DFT results

clean (0001) surface of ruthenium, Hf atom (bonded to 4 I, and to 3 Ru of the surface) of intact adsorbed HfI4, adsorption density 0.99 nm⁻² by PBEsol ΔSCF on r2SCAN+rVV10 geometries (remark: its lab check passed, but had no case like this; partly dissociated, with a bond stretched by over 18%; its calibration, in a metal, may not carry over; less sure for a transition metal in a compound) => core-level Hf 4f7/2 binding energy (from the Fermi level, calibrated to one measured line) 15.00 eV
bare amorphous InGaZnO4, Hf atom (bonded to 4 N, and to 2 O of the surface) of intact adsorbed Hf(NMe2)4, coverage 0.86 per nm² by r2SCAN ΔSCF on r2SCAN+rVV10 geometries (remark: its lab check passed, but had no case like this; one small patch, and a learned potential made the glass; partly dissociated, with a bond stretched by over 18%; its calibration, in a metal, may not carry over; less sure for a transition metal in a compound) => core-level Hf 4f7/2 binding energy (from the vacuum level of the adsorbate-free surface, calibrated to one measured line) 22.31 eV
pristine monoclinic HfO$_{2}$($\bar{1}$11), surface Hf atom (bonded to 6 O, and to N of the adsorbate; 0.8 Å below the adsorbate-free surface's top heavy atom; one of 2 alike) beside intact adsorbed HfCp(NMe2)3, adsorption density 0.76 nm⁻² by HSE06 ΔSCF on r2SCAN+rVV10 geometries (remark: its lab check passed, but had no case like this; its calibration, in a metal, may not carry over; less sure for a transition metal in a compound) => core-level Hf 4f7/2 binding energy (from the vacuum level of the adsorbate-free surface, calibrated to one measured line) 21.30 eV
AlN(10-10), with one F on each top Al and one H on each top N, Hf atom (bonded to 4 Cl, and to 2 F of the surface) of intact adsorbed HfCl4, coverage 1.08 per nm² by PBEsol ΔSCF on r2SCAN+rVV10 geometries (remark: its lab check passed, but had no case like this; its calibration, in a metal, may not carry over; less sure for a transition metal in a compound) => core-level Hf 4f7/2 binding energy (from the vacuum level of the adsorbate-free surface, calibrated to one measured line) 22.66 eV
β-Si3N4(0001) with 6.0 NH2 and 6.0 NH per nm², Hf atom (bonded to 4 I, and to N of the surface) of intact adsorbed HfI4, coverage 0.67 per nm² by PBEsol ΔSCF on r2SCAN+rVV10 geometries (remark: its lab check passed, but had no case like this; its calibration, in a metal, may not carry over; less sure, as electrons probably drifted into a level that the hole pulls down; less sure for a transition metal in a compound) => core-level Hf 4f7/2 binding energy (from the vacuum level of the adsorbate-free surface, calibrated to one measured line) 20.76 eV
α-cristobalite SiO$_{2}$(101) surface with 4.9 single silanol groups per nm², Hf atom (in C9H17HfN2O3; bonded to 2 N and 5 C, and to O of the surface) of the adsorbed product of the step O-Hf(C5H5)(NMe2)2* + O3 → O-Hf(C5H5)(NMe2)(NMeCH2-OOOH)* (earlier: HfCp(NMe2)3 binds at O-H and loses NMe2 as HNMe2), adsorption density 0.61 nm⁻² by HSE06 ΔSCF on r2SCAN+rVV10 geometries (remark: its lab check passed, but had no case like this; its calibration, in a metal, may not carry over; the product may have lower forms; less sure for a transition metal in a compound) => core-level Hf 4f7/2 binding energy (from the vacuum level of the adsorbate-free surface, calibrated to one measured line) 21.59 eV
am-Al$_{2}$O$_{3}$ with a surface OH concentration of 7.2 per nm², Hf atom (bonded to 4 O, and to 3 O of the surface) of intact adsorbed Hf(OMe)4, adsorption density 0.90 nm⁻² by PBEsol ΔSCF on r2SCAN+rVV10 geometries (remark: its lab check passed, but had no case like this; one small patch, and a learned potential made the glass; the surface is metastable, as it has a lower form; partly dissociated, with a bond stretched by over 18%; its calibration, in a metal, may not carry over; a bond of the surface opens; less sure for a transition metal in a compound) => core-level Hf 4f7/2 binding energy (from the vacuum level of the adsorbate-free surface, calibrated to one measured line) 21.27 eV
(100)-oriented Si$_{0.5}$Ge$_{0.5}$ in the 2×1 dimer reconstruction with one chemisorbed H at every dimer atom, Hf atom (in C9H24HfN3; bonded to 3 N, and to Si of the surface) of the adsorbed product of the step Si-H* + Hf(NEtMe)4 → Si-Hf(NEtMe)3* + HNEtMe, adsorption density 0.82 nm⁻² by HSE06 ΔSCF on r2SCAN+rVV10 geometries (remark: its lab check passed, but had no case like this; one random arrangement of the alloy; its calibration, in a metal, may not carry over; the product may have lower forms; less sure for a transition metal in a compound) => core-level Hf 4f7/2 binding energy (from the vacuum level of the adsorbate-free surface, calibrated to one measured line) 19.96 eV
clean GaAs(110) surface, Hf atom (in Cl3Hf; bonded to 3 Cl, and to As of the surface) of the adsorbed product of the step HfCl4 → HfCl3* + Cl*, adsorption density 0.74 nm⁻² by HSE06 ΔSCF on r2SCAN+rVV10 geometries (remark: its lab check passed, but had no case like this; its calibration, in a metal, may not carry over; the product may have lower forms; less sure, as electrons probably drifted into a level that the hole pulls down; less sure for a transition metal in a compound) => core-level Hf 4f7/2 binding energy (from the vacuum level of the adsorbate-free surface, calibrated to one measured line) 22.18 eV
clean (111) surface of iridium, Hf atom (bonded to 4 N, and to 2 Ir of the surface) of intact adsorbed Hf(NMe2)4, adsorption density 0.98 nm⁻² by RPBE ΔSCF on r2SCAN+rVV10 geometries (remark: its lab check passed, but had no case like this; its calibration, in a metal, may not carry over; less sure for a transition metal in a compound) => core-level Hf 4f7/2 binding energy (from the Fermi level, calibrated to one measured line) 15.01 eV
Si(100)-(2×1):H with H–Si–Si–H dimers, Hf atom (in C3H9HfO3; bonded to 3 O, and to Si of the surface) of the adsorbed product of the step Si-H* + Hf(OMe)4 → Si-Hf(OMe)3* + MeOH, adsorption density 0.85 nm⁻² by r2SCAN ΔSCF on r2SCAN+rVV10 geometries (remark: its lab check passed, but had no case like this; its calibration, in a metal, may not carry over; the product may have lower forms; less sure, as electrons probably drifted into a level that the hole pulls down; less sure for a transition metal in a compound) => core-level Hf 4f7/2 binding energy (from the vacuum level of the adsorbate-free surface, calibrated to one measured line) 20.85 eV
OH-terminated anatase TiO$_{2}$(001) (4.7 terminal OH nm⁻²), Hf atom (in C11H24HfN3; bonded to 3 N and 5 C, and to O of the surface) of reacted HfCp(NMe2)3 (turned into C11H24HfN3 (with H from the slab, on O)), adsorption density 0.78 nm⁻² by PBEsol ΔSCF on r2SCAN+rVV10 geometries (remark: its lab check passed, but had no case like this; the real surface's full reconstruction is left out; its calibration, in a metal, may not carry over; other products may be lower; less sure for a transition metal in a compound) => core-level Hf 4f7/2 binding energy (from the vacuum level of the adsorbate-free surface, calibrated to one measured line) 20.57 eV